Calculated properties

crystal & symmetry & system & method & remark & ²⁹Si principal hyperfine coupling constant (smallest in magnitude) [MHz] & ²⁹Si A-tensor principal component of second-largest magnitude [MHz] & ²⁹Si principal hyperfine coupling constant of largest magnitude [MHz] \\
\hline
beta-Si$_3$N$_4$ & - & complex formed by H in an interstitial position and H in an interstitial position, charge -1, spin 1/2, about Cs symmetry, nucleus: Si with 4 N at 1.74 to 1.85 Å, with the most spin, mean of 2 alike & HSE06 & this charge is never the stable one; the isotropic part lacks core polarization & -55.4 & -55.5 & -128 \\
diamond cubic Si & Fd-3m & Cl on Si's site, charge +2, spin 1/2, about C2v symmetry, nucleus: Si with 4 Si at 2.35 to 2.36 Å, 3.89 Å from the atom with the most spin, mean of 2 alike & HSE06 & the isotropic part lacks core polarization & -7.83 & -9.03 & -10.9 \\
4H-SiC & P63mc & Mg on Si's site next to a vacancy of C, 4H polytype, charge -1, spin 1/2, on the hexagonal site of C and the quasi-cubic site of Si, about Cs symmetry, nucleus: Si with 4 C at 1.88 to 1.89 Å, 3.01 Å from the atom with the most spin & HSE06 & the isotropic part lacks core polarization & -25.7 & -26.5 & -34.1 \\
alpha-quartz SiO$_2$ & P3$_2$21 & complex formed by a substitutional C impurity at the O site and a substitutional C impurity at the Si site, charge +1, spin 1/2, about C1 symmetry, nucleus: Si with 3 O at 1.60 to 1.62 Å and 1 C at 1.93 Å, 1.93 Å from the atom with the most spin & HSE06 & the isotropic part lacks core polarization & 40.1 & 42.6 & 46.5 \\